Calculated properties

compound; case; functional; remark; result
gaseous SnMe(CF3); name: methyl(trifluoromethyl)tin; binary-encounter-Bethe (BEB) theory on G0W0 levels//ωB97X-D3(BJ); not checked against measurements; "k_iz (Maxwellian, T_e = 2 eV) 3.3e-16 m³/s; k_iz (Maxwellian, T_e = 3 eV) 2.4e-15 m³/s; k_iz (Maxwellian, T_e = 5 eV) 1.5e-14 m³/s; k_iz (Maxwellian, T_e = 10 eV) 7.7e-14 m³/s"
gaseous Y(SH)2; name: bis(sulfanyl)yttrium; binary-encounter-Bethe (BEB) theory on G0W0 levels//ωB97X-D3(BJ); not checked against measurements; "k_iz (Maxwellian, T_e = 2 eV) 1.7e-15 m³/s; k_iz (Maxwellian, T_e = 3 eV) 8.5e-15 m³/s; k_iz (Maxwellian, T_e = 5 eV) 3.8e-14 m³/s; k_iz (Maxwellian, T_e = 10 eV) 1.4e-13 m³/s"
gaseous InCl2(dmae); name: dichloro(2-dimethylaminoethoxo)indium; binary-encounter-Bethe (BEB) theory on G0W0 levels//ωB97X-D3(BJ); not checked against measurements; "k_iz (Maxwellian, T_e = 2 eV) 5.1e-16 m³/s; k_iz (Maxwellian, T_e = 3 eV) 4.6e-15 m³/s; k_iz (Maxwellian, T_e = 5 eV) 3.1e-14 m³/s; k_iz (Maxwellian, T_e = 10 eV) 1.7e-13 m³/s"
gaseous CuCp(NCMe); name: (acetonitrile)(cyclopentadienyl)copper; binary-encounter-Bethe (BEB) theory on G0W0 levels//ωB97X-D3(BJ); not checked against measurements; "k_iz (Maxwellian, T_e = 2 eV) 1.5e-15 m³/s; k_iz (Maxwellian, T_e = 3 eV) 7.9e-15 m³/s; k_iz (Maxwellian, T_e = 5 eV) 3.8e-14 m³/s; k_iz (Maxwellian, T_e = 10 eV) 1.7e-13 m³/s"
gaseous MoO(Me-amd); name: (N,N'-dimethylacetamidinato)oxomolybdenum; binary-encounter-Bethe (BEB) theory on G0W0 levels//ωB97X-D3(BJ); not checked against measurements; "k_iz (Maxwellian, T_e = 2 eV) 1.3e-15 m³/s; k_iz (Maxwellian, T_e = 3 eV) 7.3e-15 m³/s; k_iz (Maxwellian, T_e = 5 eV) 3.7e-14 m³/s; k_iz (Maxwellian, T_e = 10 eV) 1.7e-13 m³/s"
gaseous Al(allyl)2; name: bis(allyl)aluminium; binary-encounter-Bethe (BEB) theory on G0W0 levels//ωB97X-D3(BJ); not checked against measurements; "k_iz (Maxwellian, T_e = 2 eV) 1.3e-15 m³/s; k_iz (Maxwellian, T_e = 3 eV) 7.4e-15 m³/s; k_iz (Maxwellian, T_e = 5 eV) 3.7e-14 m³/s; k_iz (Maxwellian, T_e = 10 eV) 1.6e-13 m³/s"
gaseous HfEt(NMe2)3; name: tris(dimethylamido)(ethyl)hafnium; binary-encounter-Bethe (BEB) theory on G0W0 levels//ωB97X-D3(BJ); not checked against measurements; "k_iz (Maxwellian, T_e = 2 eV) 1.6e-15 m³/s; k_iz (Maxwellian, T_e = 3 eV) 1e-14 m³/s; k_iz (Maxwellian, T_e = 5 eV) 5.9e-14 m³/s; k_iz (Maxwellian, T_e = 10 eV) 2.8e-13 m³/s"
gaseous AsCl2Br; name: bromodichloroarsine; binary-encounter-Bethe (BEB) theory on G0W0 levels//ωB97X-D3(BJ); not checked against measurements; "k_iz (Maxwellian, T_e = 2 eV) 3.5e-16 m³/s; k_iz (Maxwellian, T_e = 3 eV) 3.2e-15 m³/s; k_iz (Maxwellian, T_e = 5 eV) 2.2e-14 m³/s; k_iz (Maxwellian, T_e = 10 eV) 1.1e-13 m³/s"
gaseous CrO2Br; name: bromodioxochromium; binary-encounter-Bethe (BEB) theory on G0W0 levels//ωB97X-D3(BJ); not checked against measurements; "k_iz (Maxwellian, T_e = 2 eV) 1.5e-16 m³/s; k_iz (Maxwellian, T_e = 3 eV) 1.6e-15 m³/s; k_iz (Maxwellian, T_e = 5 eV) 1.2e-14 m³/s; k_iz (Maxwellian, T_e = 10 eV) 6.4e-14 m³/s"
gaseous AsH2(SH); name: (sulfanyl)arsine; binary-encounter-Bethe (BEB) theory on Hartree-Fock orbitals with an ωB97M-V threshold; not checked against measurements; "k_iz (Maxwellian, T_e = 2 eV) 3.7e-16 m³/s; k_iz (Maxwellian, T_e = 3 eV) 2.8e-15 m³/s"
gaseous IrClBr2; name: dibromochloroiridium; binary-encounter-Bethe (BEB) theory on G0W0 levels//ωB97X-D3(BJ); not checked against measurements; "k_iz (Maxwellian, T_e = 2 eV) 6e-16 m³/s; k_iz (Maxwellian, T_e = 3 eV) 4.8e-15 m³/s; k_iz (Maxwellian, T_e = 5 eV) 3e-14 m³/s; k_iz (Maxwellian, T_e = 10 eV) 1.4e-13 m³/s"
gaseous InH2Me; name: dihydrido(methyl)indium; binary-encounter-Bethe (BEB) theory on G0W0 levels//ωB97X-D3(BJ); not checked against measurements; "k_iz (Maxwellian, T_e = 2 eV) 2.7e-16 m³/s; k_iz (Maxwellian, T_e = 3 eV) 2.1e-15 m³/s; k_iz (Maxwellian, T_e = 5 eV) 1.3e-14 m³/s; k_iz (Maxwellian, T_e = 10 eV) 6.4e-14 m³/s"
gaseous Mo(MeCp); name: (methylcyclopentadienyl)molybdenum; binary-encounter-Bethe (BEB) theory on G0W0 levels//ωB97X-D3(BJ); not checked against measurements; "k_iz (Maxwellian, T_e = 2 eV) 2.7e-15 m³/s; k_iz (Maxwellian, T_e = 3 eV) 1.2e-14 m³/s; k_iz (Maxwellian, T_e = 5 eV) 5.3e-14 m³/s; k_iz (Maxwellian, T_e = 10 eV) 2e-13 m³/s"
gaseous TeO2Cl2; name: dichlorodioxotellurium; binary-encounter-Bethe (BEB) theory on G0W0 levels//ωB97X-D3(BJ); not checked against measurements; "k_iz (Maxwellian, T_e = 2 eV) 1.4e-16 m³/s; k_iz (Maxwellian, T_e = 3 eV) 1.6e-15 m³/s; k_iz (Maxwellian, T_e = 5 eV) 1.3e-14 m³/s; k_iz (Maxwellian, T_e = 10 eV) 8e-14 m³/s"
gaseous CF2Br; name: bromodifluoromethyl radical; binary-encounter-Bethe (BEB) theory on G0W0 levels//ωB97X-D3(BJ); not checked against measurements; "k_iz (Maxwellian, T_e = 2 eV) 1.2e-16 m³/s; k_iz (Maxwellian, T_e = 3 eV) 1.1e-15 m³/s; k_iz (Maxwellian, T_e = 5 eV) 8.1e-15 m³/s; k_iz (Maxwellian, T_e = 10 eV) 4.6e-14 m³/s"
gaseous GaH(PH3); name: hydrido(phosphine)gallium; binary-encounter-Bethe (BEB) theory on G0W0 levels//ωB97X-D3(BJ); not checked against measurements; "k_iz (Maxwellian, T_e = 2 eV) 8.7e-16 m³/s; k_iz (Maxwellian, T_e = 3 eV) 4.8e-15 m³/s; k_iz (Maxwellian, T_e = 5 eV) 2.2e-14 m³/s; k_iz (Maxwellian, T_e = 10 eV) 8.9e-14 m³/s"
gaseous Co(acac)2; name: bis(acetylacetonato)cobalt; binary-encounter-Bethe (BEB) theory on G0W0 levels//ωB97X-D3(BJ); not checked against measurements; "k_iz (Maxwellian, T_e = 2 eV) 9.1e-16 m³/s; k_iz (Maxwellian, T_e = 3 eV) 6.7e-15 m³/s; k_iz (Maxwellian, T_e = 5 eV) 4.2e-14 m³/s; k_iz (Maxwellian, T_e = 10 eV) 2.2e-13 m³/s"
gaseous CrF4; name: chromium tetrafluoride; binary-encounter-Bethe (BEB) theory on G0W0 levels//ωB97X-D3(BJ); not checked against measurements; "k_iz (Maxwellian, T_e = 2 eV) 1.9e-17 m³/s; k_iz (Maxwellian, T_e = 3 eV) 3.3e-16 m³/s; k_iz (Maxwellian, T_e = 5 eV) 3.9e-15 m³/s; k_iz (Maxwellian, T_e = 10 eV) 3.1e-14 m³/s"
gaseous Ni(C2Me2)(CO)2; name: (2-butyne)dicarbonylnickel; binary-encounter-Bethe (BEB) theory on G0W0 levels//ωB97X-D3(BJ); not checked against measurements; "k_iz (Maxwellian, T_e = 2 eV) 6.8e-16 m³/s; k_iz (Maxwellian, T_e = 3 eV) 4.3e-15 m³/s; k_iz (Maxwellian, T_e = 5 eV) 2.5e-14 m³/s; k_iz (Maxwellian, T_e = 10 eV) 1.3e-13 m³/s"
gaseous AlOI; name: iodooxoaluminium; binary-encounter-Bethe (BEB) theory on G0W0 levels//ωB97X-D3(BJ); not checked against measurements; "k_iz (Maxwellian, T_e = 2 eV) 3.4e-16 m³/s; k_iz (Maxwellian, T_e = 3 eV) 2.8e-15 m³/s; k_iz (Maxwellian, T_e = 5 eV) 1.7e-14 m³/s; k_iz (Maxwellian, T_e = 10 eV) 8e-14 m³/s"
gaseous CuF(hfac); name: fluoro(hexafluoroacetylacetonato)copper; binary-encounter-Bethe (BEB) theory on Hartree-Fock orbitals with an ωB97M-V threshold; not checked against measurements; "k_iz (Maxwellian, T_e = 2 eV) 9e-17 m³/s; k_iz (Maxwellian, T_e = 3 eV) 9.4e-16 m³/s; k_iz (Maxwellian, T_e = 5 eV) 8.7e-15 m³/s; k_iz (Maxwellian, T_e = 10 eV) 6.7e-14 m³/s"
gaseous RuCp(dmpd); name: (cyclopentadienyl)(2,4-dimethylpentadienyl)ruthenium; binary-encounter-Bethe (BEB) theory on G0W0 levels//ωB97X-D3(BJ); not checked against measurements; "k_iz (Maxwellian, T_e = 2 eV) 2.4e-15 m³/s; k_iz (Maxwellian, T_e = 3 eV) 1.4e-14 m³/s; k_iz (Maxwellian, T_e = 5 eV) 7e-14 m³/s; k_iz (Maxwellian, T_e = 10 eV) 3.1e-13 m³/s"
gaseous CF3OCH3; name: methyl trifluoromethyl ether; binary-encounter-Bethe (BEB) theory on G0W0 levels//ωB97X-D3(BJ); not checked against measurements; "k_iz (Maxwellian, T_e = 2 eV) 3.3e-17 m³/s; k_iz (Maxwellian, T_e = 3 eV) 4.8e-16 m³/s; k_iz (Maxwellian, T_e = 5 eV) 5.1e-15 m³/s; k_iz (Maxwellian, T_e = 10 eV) 3.9e-14 m³/s"
gaseous TaF2Cl2; name: dichlorodifluorotantalum; binary-encounter-Bethe (BEB) theory on G0W0 levels//ωB97X-D3(BJ); not checked against measurements; "k_iz (Maxwellian, T_e = 2 eV) 2.8e-16 m³/s; k_iz (Maxwellian, T_e = 3 eV) 2.2e-15 m³/s; k_iz (Maxwellian, T_e = 5 eV) 1.5e-14 m³/s; k_iz (Maxwellian, T_e = 10 eV) 8.4e-14 m³/s"